According to HSE06, V_O with 2 added H near the a-Al2O3/a-InGaZn4O7 interface (0.7 Å from interface 1 on the amorphous Al2O3 side) (remark: one site in one model; shallow levels aren't counted; the passivant doesn't stay bonded at the defect; includes a wider rearrangement of the stack) has a stable charge across the gap of amorphous InGaZn4O7 of 4 e. At the TASK level, vacant O site near the boundary between non-crystalline HfO2 and non-crystalline InGaZn4O7 (0.2 Å from interface 1 on the amorphous HfO2 side) (remark: one site in one model; shallow levels aren't counted; the defect moves or rebonds away from this site; a lower structure may be missing) shows a stable charge across the gap of amorphous InGaZn4O7 of 2 e.